MoCl5 adsorbed on a full inhibitor layer of methanethiol (bound by MeSH → CH3S* + ½ H2; 7.8 per nm²), less one molecule per cell, on Mo (110), bare (1.54 nm² surface unit cell) was studied in r2SCAN+rVV10 (remark: the adsorbed precursor is ionized, so this holds only at about one per cell), where its shortest distance from the molecule's Cl to the surface's Mo equals 3.43 Å, its height of the precursor's Mo above the undisturbed layer's top heavy atom equals 2.0 Å and its net Bader charge of the adsorbed molecule equals -1.33 e.